compound & symmetry & functional & colour parameter L* & CIE a* & colour coordinate b* & CIELAB chroma \\
\hline
triclinic VRu$_2$Ir & P1, triclinic & DFT-r2SCAN & 85 & 0.00 & -2 & 2 \\
tetragonal CaMn$_2$Si$_2$ & I4/mmm, tetragonal & DFT-r2SCAN & 78 & -2 & 9 & 9 \\
orthorhombic Ba$_3$Mg$_3$Al$_8$ & Immm, orthorhombic & DFT-r2SCAN & 82 & 1 & -3 & 3 \\
tetragonal Y$_3$MgPd$_{12}$ & P4/mmm, tetragonal & DFT-r2SCAN & 76 & -4 & -7 & 8 \\
tetragonal ScZrGe & I4/mmm, tetragonal & DFT-r2SCAN & 76 & -1 & 2 & 2 \\
tetragonal MgHfAgIn & P4mm, tetragonal & DFT-r2SCAN & 80 & 2 & 0.00 & 2 \\
tetragonal Y$_2$Ir$_3$CuSi$_4$ & P-4m2, tetragonal & DFT-r2SCAN & 78 & 1 & 14 & 14 \\
cubic La$_2$Rh$_6$P & Fm-3m, cubic & DFT-r2SCAN & 74 & 10 & 4 & 10 \\
CeZn2Ga2 & I4/mmm & DFT-r2SCAN & 80 & -1 & 0.00 & 1 \\
hexagonal Zr$_4$SbN$_2$S & P-6m2, hexagonal & DFT-r2SCAN & 80 & 2 & 5 & 6 \\
ErRu2Ge2 & I4/mmm & DFT-r2SCAN & 72 & 1 & 3 & 4 \\
ZrPt9Zn2 & P4/mmm & DFT-r2SCAN & 83 & -4 & -4 & 6 \\